Task: estimate the vdW-DF3-opt2 result for InSnAu$_4$Sb$_2$Bi$_4$ (space group Pm, #6) (remark: doubtful: it includes the strain energy of another functional's geometry).
Answer: formation energy referenced to the R3m phases of InAu$_2$SbBi$_2$ and SnAu$_2$SbBi$_2$ 1.500 meV per atom